Task: estimate the DFT-PBEsol result for MnPtAgPb [F-43m].
Answer: net moment 1.07 μB/atom

Task: estimate the DFT-PBEsol result for BaO6BrCl [Cc, monoclinic] ((010) plane strained biaxially by +1.6%).
Answer: lattice constant a 12.30 Å, lattice constant b 7.888 Å, lattice constant c 8.541 Å, density 3.612 g/cm³, mean distance to the nearest neighbour 1.718 Å and shortest distance from Ba to its first shell of neighbours 2.756 Å

Q: What does DFT-PBEsol give for Pb3SSe2 [Immm, orthorhombic]?
A: The volume is 27.4 Å³/atom.

Task: estimate the SevenNet-0 (machine-learned potential) result for Li2NbOsS6 [R3, rhombohedral].
Answer: energy of formation -0.57 eV/atom